Calculated properties

When N substituting for O (site 4 of 4) in HfZrO4 (P21/m) (12.5% N) is calculated with GGA-PBEsol, the total magnetization of the cell is 1 μB and the largest atomic spin magnetic moment is 0.413 μB.